Computed values

formula	space group	case	method	result
monoclinic Ti$_{3}$Co$_{2}$Pd$_{2}$As$_{4}$	Pm	-	HSE06 hybrid DFT	D(E) averaged from about 0.4 eV below to about 0.4 eV above E$_{F}$ 0.378 states/eV per atom
D019 WCo$_{3}$	-	-	optPBE-vdW	formation energy per atom -0.1 eV/atom
Mg$_{2}$Sc$_{2}$MnS$_{6}$	-	(110) surface slab, approximately 10 Å thick, indexed in the ordered unit cell, with Te on the outermost S sites	HISS	CBM depth below vacuum 3.9 eV
orthorhombic La$_{2}$Pt$_{3}$IrSn$_{4}$	C222	neutral point defect Va$_\text{Sn}$ (site 1 of 3), supercell size: 30 atoms, reference: pure elements	r2SCAN meta-GGA	energy of formation 1.9 eV